Simulation summary

## *CH$_{3}$CH$_{2}$OH → *CH$_{3}$CHOH + *H on CO*-precovered Mo(110), 10.7 CO* nm⁻², 1.12 nm² surface supercell
r2SCAN+rVV10//rev-vdW-DF2 results
remark: not checked against measurements; includes a transfer of charge that depends on the cell, and is probably overstated
ΔE$_{r}$ (each adsorbed species calculated separately): 0.10 eV

## elementary step SiH$_{3}$CH$_{3}$* → SiH$_{2}$CH$_{3}$* + H* on the Si termination of Mo$_{3}$Si(110) at 8.9 nm⁻² Cl precoverage, 1.35 nm² surface supercell
RPBE//rev-vdW-DF2 results
remark: not checked against measurements; the layer rearranges into a higher form than its reference, and a lower one may exist
ΔE$_{r}$ (each adsorbed species calculated separately): 1.62 eV

## the reaction CH3CH2OH* → CH2CH2OH* + H* on Ir(111) precovered with 7.8 Cl per nm², 1.03 nm² cell
optB88-vdW//rev-vdW-DF2 results
remark: not checked against measurements; the layer rearranges into a higher form than its reference, and a lower one may exist; the search may have missed a lower arrangement of the layer
ΔE$_{r}$ (each adsorbed species calculated separately): 0.96 eV

## MoF5* + SiI3* → MoF4* + SiFI3* over the Si-terminated (10-11) surface of the hexagonal polymorph of MoSi2
r2SCAN+rVV10//rev-vdW-DF2 results
remark: this method puts whole depositions too far uphill; the surface itself rearranges; an adsorbate has partly split
ΔE$_{r}$ (each adsorbed species calculated separately): 0.66 eV

## reaction Ti(N(CH3)2)4* + H* → Ti(N(CH3)2)3* + HN(CH3)2* on Si/Ti-terminated C54-TiSi2(131) (axes a < b < c)
RPBE//rev-vdW-DF2 results
remark: this method puts whole depositions too far uphill
ΔE$_{r}$ (each adsorbed species calculated separately): -2.37 eV

## the reaction Cu(hfac)* → Cu* + hfac* on Al/Cu-terminated η2-CuAl(001) (axes b < c < a), hfac: hexafluoroacetylacetonate
RPBE//rev-vdW-DF2 results
remark: this method puts whole depositions too far uphill
ΔE$_{r}$ (each adsorbed species calculated separately): 0.01 eV

## reaction SiH3CH3* → CH3* + SiH3* on Si-terminated MnP-type RhSi(011) (axes b < a < c) precovered with 20.2 Rh per nm², 1.58 nm² surface supercell
r2SCAN+rVV10//rev-vdW-DF2 results
remark: not checked against measurements; it may split as it lands
ΔE$_{r}$ (each adsorbed species calculated separately): -1.62 eV

## reaction Al(N(CH3)2)I2* → Al(N(CH3)2)I* + I* on Al-terminated D023-ZrAl3(110)
r2SCAN+rVV10//rev-vdW-DF2 results
remark: this method puts whole depositions too far uphill
ΔE$_{r}$ (each adsorbed species calculated separately): -0.25 eV

## clean amorphous Al$_{2}$O$_{3}$ surface, etch step *AlF2 + HF(g) → *AlF2-F + H (on 1 O), where F is shared with Al (HF splitting its H-F bond; once the site has reacted with 2 HF), at a site with one Al that starts bonded to F at 1.67, F at 1.75, O at 1.87, O at 1.89 and O at 1.94 Å, 1.11 nm² cell
HSE06-D3(BJ)//r2SCAN+rVV10 results
remark: not checked against measurements; one patch of a glass that a learned potential made; other bonds change too; the product isn't quite the equation's
product energy relative to the separated reactants: -0.52 eV

## mono-H-terminated Ge(111), one H per top-layer Ge, etch step (*Ge)SiH3 + H(g) → *Ge• + SiH4(g) (H• breaking the last Si-Ge back bond, from the Si side), surface unit cell of 1.25 nm²
rev-vdW-DF2//r2SCAN+rVV10 results
remark: not checked against measurements
overall reaction energy, separated reactants to separated products: -1.34 eV
reaction energy with products still adsorbed, relative to the separated reactants: -1.52 eV
reaction energy of the product desorption step: 0.18 eV

## dissociation step Mo(HBr)NBr$_{2}$(ad) → MoNBr$_{2}$(ad) + HBr(ad) on β-Mo$_{2}$N(001) with mixed Mo/N termination
RPBE//rev-vdW-DF2 results
remark: this method puts whole depositions too far uphill; a bond is so stretched that an adsorbate may be little more than its pieces
ΔE$_{r}$ (each adsorbed species calculated separately): -0.18 eV

## reaction Al(CH3)3* → Al(CH3)2* + CH3* on Al-terminated RuAl(100) precovered with 2.5 Me-amd per nm², 1.61 nm² cell, Me-amd: N,N'-dimethylacetamidinate
RPBE//rev-vdW-DF2 results
remark: this method puts whole depositions too far uphill
ΔE$_{r}$ (each adsorbed species calculated separately): 0.05 eV

## loss of one N atom from adsorbed NH$_{2}$N to the Rh(100) surface, leaving NH$_{2}$* and N*
rev-vdW-DF2 results
remark: not checked against measurements
ΔE$_{r}$ (each adsorbed species calculated separately): -1.43 eV

## H-capped InP(001)-2×2, reaction SiH4(g) + H* → SiH3* + H2(g) (exchange with a surface group; the molecule's H atom bonds to the surface group's H atom, and the rest of the molecule stays on the surface) at a surface P atom, one H per dimer, 1.39 nm² cell
HSE06-D3(BJ)//r2SCAN+rVV10 results
remark: not checked against measurements
reaction energy ΔE, separated reactants → separated products: -0.21 eV
E(separated products, best site found) − E(separated reactants): -0.41 eV
energy change from separated reactants to products still adsorbed on the surface: -0.26 eV

## Si(100)-2×1 with the dangling bond of every dimer atom saturated by one H, etch step (*Si)SiBr3 + Br2(g) → *SiBr + SiBr4(g) (Br2 breaking the last Si-Si back bond; once the site has reacted with 2 HBr), 1.18 nm² supercell
r2SCAN+rVV10 results
remark: not checked against measurements; may include the relief of strain in an etched pit
overall reaction energy (isolated reactants to isolated products): -2.50 eV

## elementary step H$_{2}$O* → OH* + H* on EtCp-covered Ru(10$\bar{1}$5) (1.8 EtCp nm⁻²), 1.69 nm² surface supercell
rev-vdW-DF2 results
remark: not checked against measurements
ΔE$_{r}$ (each adsorbed species calculated separately): -0.90 eV

## cleavage of CH$_{3}$CHNCH$_{3}$* into CH$_{3}$CNCH$_{3}$* and H* on the Al/Cu-terminated (101) surface of θ-phase CuAl$_{2}$
rev-vdW-DF2 results
remark: not checked against measurements
ΔE$_{r}$ (each adsorbed species calculated separately): 0.16 eV

## AlH$_{2}$(CH$_{3}$)(a) → AlH(CH$_{3}$)(a) + H(a) on the Al-terminated (10$\bar{1}$1) face of Ni$_{2}$Al$_{3}$
RPBE//rev-vdW-DF2 results
remark: this method puts whole depositions too far uphill
ΔE$_{r}$ (each adsorbed species calculated separately): -0.10 eV

## (010) surface of fluorinated β-Ga$_{2}$O$_{3}$, 11.6 F atoms/nm², ligand transfer F* + AlCl(CH3)2 → Cl* + AlF(CH3)2, which hands Cl to a top Ga atom (originally bonded to 3 F and 2 O; already with 2 Cl in place of as many F), surface unit cell of 1.37 nm²
RPBE//r2SCAN+rVV10 results
remark: not checked against measurements; other bonds change too; the ligand ends on another atom; the surface is metastable, as it has a lower form
reaction energy from the most stable bound state found to the separated products: 0.69 eV

## the reaction Hf(NH3)Cl* → HfCl* + NH3* on Hf/N-terminated HfN(100)
RPBE//rev-vdW-DF2 results
remark: this method puts whole depositions too far uphill
ΔE$_{r}$ (each adsorbed species calculated separately): 0.26 eV

## Si0.5Ge0.5(100)-(2×1), with one H on each dimer atom, etch step (*Ge)(*GeH)(*Si)SiH → the surface without it + SiH2(g) (SiH2 leaving, with its neighbour's H), at the Si that starts bonded to H at 1.49, Si at 2.36, Ge at 2.40 and Ge at 2.45 Å, whose 2.40 Å bond breaks, whose 2.36 Å bond breaks, whose 2.45 Å bond breaks, 1.22 nm² cell
HSE06-D3(BJ)//r2SCAN+rVV10 results
remark: not checked against measurements; one random arrangement of the alloy
reaction energy (to the separated products, at the best site found): 5.99 eV

## bare MgO(100) surface, ligand transfer O* + BBr3 → O-BBr2* + Br*, which hands Br to a top Mg atom (originally bonded to 5 O), surface unit cell of 1.41 nm²
rev-vdW-DF2//r2SCAN+rVV10 results
remark: not checked against measurements; the ligand ends on another atom
reaction energy relative to the separated reactants: -1.41 eV

## hydrogen-covered 4H-SiC(0001), reaction SiH4(g) + H* → SiH3* + H2(g) (exchange with a surface group; the molecule's Si atom gives one of its own H atoms to the leaving group, and takes the surface's) at a surface Si atom, surface cell area 0.98 nm²
ωB97M-V//r2SCAN+rVV10 results
remark: not checked against measurements; the path's product lies well above the lowest
reaction energy ΔE, separated reactants → separated products: 1.85 eV
energy change from separated reactants to products still adsorbed on the surface: 1.80 eV
E$_{des}$ (product): 0.05 eV

## bare Co(0001) surface, reaction NMe2* + H* → HNMe2 (ligand's removal by adsorbed hydrogen; following HNMe2 → NMe2* + H*), surface cell area 0.84 nm²
r2SCAN+rVV10 results
remark: not checked against measurements
reaction energy to the separated products: 1.31 eV
ΔE$_{r}$ to the adsorbed product state, prior to desorption: 0.09 eV
E$_{des}$ (product): 1.22 eV

## reaction Ta(NH3)Cp(CO)* → Ta(NH3)(Cp)* + CO* on N-terminated ε-TaN(10-11)
RPBE//rev-vdW-DF2 results
remark: this method puts whole depositions too far uphill
ΔE$_{r}$ (each adsorbed species calculated separately): 0.78 eV

## SiHCH$_{3}$_ad → CH$_{3}$_ad + SiH_ad on NiSi(010) (Ni/Si-term., b < a < c)
rev-vdW-DF2 results
remark: not checked against measurements
ΔE$_{r}$ (each adsorbed species calculated separately): -0.06 eV

## bare (001) surface of monoclinic WO$_{3}$, etch step COF2(g) → COF (on 1 O) + F (on 1 W) (COF2 breaking its C-F bond), surface unit cell of 1.08 nm²
r2SCAN+rVV10 results
remark: not checked against measurements
reaction energy relative to the separated reactants: -0.70 eV

## SiH$_{2}$I$_{2}$* dissociation to SiH$_{2}$I* + I* on the Ti$_{5}$Si$_{3}$(0001) surface exposing both Si and Ti
RPBE//rev-vdW-DF2 results
remark: not checked against measurements; the program warned about an electronic state; an adsorbate has partly split
ΔE$_{r}$ (each adsorbed species calculated separately): -1.59 eV

## reaction Si2H6* → 2 SiH3* on Co/Si-terminated CoSi(100) precovered with 1.9 (EtCp) per nm², 1.56 nm² surface supercell
rev-vdW-DF2 results
remark: not checked against measurements; it may split as it lands
ΔE$_{r}$ (each adsorbed species calculated separately): -0.35 eV

## hydrogenated amorphous silicon carbide (SiC:H) with 42% H (modelled as Si40C44H60), reaction Si-CH3 + CH3OH → Si-OCH3 + CH4 of one molecule with one Si-CH3 bond, at one 1.88 Å bond picked as typical, with the attacked Si bonded to 4 C, and the leaving C to 3 H and 1 Si at angles of 106°, 108° and 120° to the bond
PBE0-D3(BJ) on r2SCAN+rVV10 geometries results
remark: the same calculation in r2SCAN+rVV10 missed its lab check on reaction energies; the glass is a bond-switching model
ΔE$_{rxn}$ (vs. free molecule + empty glass, by-product removed to the gas phase, negative = favourable): -1.23 eV

## a-GeSe$_{2}$, reaction Ge-Se + HF → Ge-F + H-Se of one molecule with one Ge-Se bond, search over bonds of this kind, lowest result
PBE0-D3(BJ) on r2SCAN+rVV10 geometries results
remark: the same calculation in r2SCAN+rVV10 missed its lab check on reaction energies; a learned potential made the glass
ΔE$_{rxn}$ (vs. free molecule + empty glass, negative = favourable): -0.10 eV

## a-ZrSiO$_{4}$, reaction Si-O + H2 → Si-H + H-O of one molecule with one Si-O bond, one reaction site chosen for a low transition state: 1.59 Å bond, attacked Si 4-fold coordinated by O, leaving O linked to 1 Si and 1 Zr at 126° from the bond
PBE0-D3(BJ) on r2SCAN+rVV10 geometries results
remark: the same calculation in r2SCAN+rVV10 missed its lab check on reaction energies; a learned potential made the glass; other bonds change too; the search is unsure in glasses with a metal; the attacked bond doesn't fully break
ΔE$_{rxn}$ (vs. free molecule + empty glass, negative = favourable): 1.08 eV